Simulation summary

| Formula | Symmetry | System | Functional | Result |
|---|---|---|---|---|
| Nb-V-Ga compound NbVGa6 | C2/m | +4.5% shear strain between [100] and [010] | DFT (LDA) | average nearest-neighbor distance ⟨dNN⟩ 2.572 angstrom; shortest Ga–neighbor distance in the first coordination shell 2.542 angstrom; maximum distance from Ga to its first-shell neighbors 2.886 angstrom |
| CdHg4S5 (cadmium mercury sulfide) | R3m | -2.4% biaxial strain in the (0001) plane, other dimensions held | DFT-PBEsol | average nearest-neighbor distance ⟨dNN⟩ 2.492 angstrom; shortest S–neighbor distance in the first coordination shell 2.484 angstrom; maximum distance from S to its first-shell neighbors 2.507 angstrom |
| tungsten(IV) selenide | - | two-dimensional structure | DFT-r2SCAN | average nearest-neighbor distance ⟨dNN⟩ 2.534 angstrom; thickness excluding van der Waals radii 3.322 angstrom; unit-cell parameter a 3.315 angstrom; mean bond length between the Se site and its 3 nearest neighbours 2.534 angstrom |
| Al5NP4 | R3m | on the lattice of Ga5NP4 | DFT-PBE | average nearest-neighbor distance ⟨dNN⟩ 2.247 angstrom; average distance from the Al site to its first coordination shell 2.308 angstrom |
| InGaO3 (indium gallium oxide) | R32 | +3% biaxial strain in the (10-10) plane, other dimensions held | DFT-PBEsol | average nearest-neighbor distance ⟨dNN⟩ 2.060 angstrom; shortest O–neighbor distance in the first coordination shell 1.999 angstrom; maximum distance from O to its first-shell neighbors 2.143 angstrom |
| Zr5C2N3 | C2/m | +5.4% shear strain between [010] and [100] | DFT-PBE | average nearest-neighbor distance ⟨dNN⟩ 2.258 angstrom; shortest N–neighbor distance in the first coordination shell 2.248 angstrom; maximum distance from N to its first-shell neighbors 2.425 angstrom |
| PbCaTiSnO6 | F-43m | on the lattice of PbCaHfSnO6 | DFT-PBEsol | average nearest-neighbor distance ⟨dNN⟩ 2.170 angstrom; mean bond length between the Ti site and its 6 nearest neighbours 1.981 angstrom |
| MgCdZnO3 | Cm | +1.5% shear strain between [010] and [001] | DFT-PBEsol | average nearest-neighbor distance ⟨dNN⟩ 2.003 angstrom; shortest Zn–neighbor distance in the first coordination shell 1.962 angstrom; maximum distance from Zn to its first-shell neighbors 1.990 angstrom |
| potassium trifluoromanganate | P4/mmm | on the lattice of KFeF3 | DFT-PBEsol | average nearest-neighbor distance ⟨dNN⟩ 2.202 angstrom; mean bond length between the Mn site and its 6 nearest neighbours 2.039 angstrom |
| Y2Sc3Al2InN8 | Pmm2 | +3.6% shear strain between [100] and [010] | DFT-r2SCAN | average nearest-neighbor distance ⟨dNN⟩ 2.190 angstrom; shortest Y–neighbor distance in the first coordination shell 2.281 angstrom; maximum distance from Y to its first-shell neighbors 2.480 angstrom |
| YSc4GaN6 | Cm | on the lattice of YSc4InN6 | DFT-r2SCAN | average nearest-neighbor distance ⟨dNN⟩ 2.197 angstrom; mean bond length between the Ga site and its 6 nearest neighbours 2.299 angstrom |
| Fe6Co5Ni | Pmmm | +1.6% uniaxial strain along [010], other dimensions held | DFT-PBE | average nearest-neighbor distance ⟨dNN⟩ 2.473 angstrom; shortest Co–neighbor distance in the first coordination shell 2.468 angstrom; maximum distance from Co to its first-shell neighbors 2.484 angstrom |